DFT (r2SCAN) gives HfNi₄Cu intermetallic [P6₃mc] a shear modulus μ of 81 GPa and a modulus of elasticity in tension of 215 GPa.

r2SCANh gives Nb₁₆Sr₆NaCsO₃₂ [Pm] a calculated electronic band gap of 0.00 eV.

DFT (r2SCAN) gives CuTe (copper monotelluride) [Cm] (non-spin-polarized) a crystal density of 6.53 g/cm³, an E_coh of 3.17 eV per atom and a density of states at the Fermi level of 0.416 per eV per atom. In the lab, CuTe (Pmmn) shows a cohesive energy of 578 kJ/mol (heats of formation). In the lab, CuTe (orthorhombic, Pmmn) shows a density of 7.09 g/cm³ (298 K).

HSE06+D3 predicts that GeSi₅ [Cmc2₁] has a mean atomic volume of 19.9 Å3/atom.

hybrid DFT (HSE06) gives the magnesium zinc oxide Mg₇Zn₃O₁₀ [Pmmn] a calculated Eg^dir of 4.62 eV, a crystal density of 4.64 g/cm³ and a ΔE vs. competing phases of 39 meV per atom.

the study of adsorption in BEEF-vdW (on RPBE's structures) predicts that a (001) slab of scandium cobalt germanide Sc₂CoGe₆ [Cmce] has a Bayesian error estimate σ for the adsorption energy of carbon (BEEF-vdW) of 0.23 eV, a BEEF-vdW ensemble spread in ΔE_ads(CH₃) of 0.15 eV and a BEEF-vdW ensemble uncertainty in the adsorption energy difference between C and CH₃ of 0.19 eV.

DFT (r2SCAN) predicts that the yttrium thorium silicide YThSi₂ [Cmcm] has a ΔEf of -0.82 eV per atom.

DFT (r2SCAN) predicts that the (001) surface of Ti4Al2Sb [P4/nmm] has a WF of 3.51 eV.

hybrid DFT (HSE06) gives the scandium aluminum fluoride ScAlF₆ [R3̄] a calculated electronic band gap of 9.41 eV.

r2SCAN+rVV10 gives SeS₂ (selenium disulfide) [C2] a crystal density of 3.12 g/cm³, a ΔE vs. competing phases of 49 meV per atom and an E_coh of 2.90 eV per atom.

DFT (r2SCAN) predicts that In₃₁Ca₁₅LiGeO₆₄ [R3m] has a mean atomic volume of 14.2 Å3/atom.

r2SCAN+rVV10 predicts that the barium palladium carbide BaPdC₈ [Pmm2] has a net spin moment of 0.00 μB per atom.

r2SCAN+U predicts that WO₂ (tungsten dioxide) [P2₁/c] has a net spin moment of 0.00 μB per atom.

hybrid DFT (HSE06) gives Ba2GeO4 [Pna21] a ΔEf of -2.55 eV per atom.

DFT (r2SCAN) gives YScO3 [Pnma] an optical dielectric constant of 4.35, a min ω_opt(Γ) of 96 cm^-1 and a highest zone-centre phonon wavenumber with the longitudinal-optical (LO) correction of 704 cm^-1.

DFT (r2SCAN) predicts that the sodium iridium silicide NaIr₂Si₂ [I4/mmm] has a ΔEf of -0.68 eV per atom.

DFT (r2SCAN) gives the palladium bismuth arsenide Pd₇BiAs₂ [I4/mmm] a ΔEf of -0.34 eV per atom.

hybrid DFT (HSE06) gives the copper molybdenum oxide Cu₄MoO₅ [P4̄3m] a net spin moment of 0.00 μB per atom.

DFT (r2SCAN) predicts that Ca3Y3ScMg22 [R3m] has a shear modulus μ of 17 GPa and a modulus of elasticity in tension of 43 GPa.

DFT (r2SCAN) gives Nb₃Ge (niobium-germanium) [P1] a shear modulus μ of 60 GPa and a modulus of elasticity in tension of 162 GPa.

G0W0 from r2SCAN (with r2SCAN's spin-orbit coupling added) predicts that the magnesium mercury selenide MgHgSe₂ [Pmn2₁] has a calculated Eg,dir − Eg (G0W0+SOC) of 0.00 eV.

DFT (r2SCAN) predicts that the hafnium silicide Hf₃Si [P4₂/n] has a mean atomic volume of 19.8 Å3/atom.

DFT (r2SCAN) gives Zr₂RhN₂Se₂ [R3̄m] a mean atomic volume of 15.8 Å3/atom.

r2SCAN+D4 predicts that the yttrium carbide YC₇ [C2/m] has a compression modulus of 149 GPa.

DFT (r2SCAN) predicts that the sodium copper nitride Na₂CuN [P3̄m1] has a compression modulus of 58 GPa.

r2SCAN+rVV10 gives the silver titanium sulfide Ag₂TiS₃ [Cmce] a mean atomic volume of 18.6 Å3/atom.

HSE06+D3 predicts that the magnesium ruthenium iodide Mg₃RuI₈ [P6₃mc] has a mean atomic volume of 30.7 Å3/atom.

r2SCAN+D4 gives the vanadium tungsten oxide V₂W₃O₁₄ [P1] a crystal density of 5.62 g/cm³ and a ΔE vs. competing phases of 45 meV per atom.

hybrid DFT (HSE06) predicts that Tl₂TeCl₆ [Fm3̄m] has a calculated Eg^dir of 3.36 eV and a calculated Eg (with SOC) of 2.99 eV.

r2SCAN+rVV10 predicts that BiSnNb2S4 [P-3m1] (no spin) has a ΔEf of -0.95 eV per atom.

DFT (r2SCAN) predicts that KAgF2 [R-3m] has a compression modulus of 52 GPa.

DFT (PBEsol) predicts that AgAl4O7 [C2/m] has a compression modulus of 159 GPa.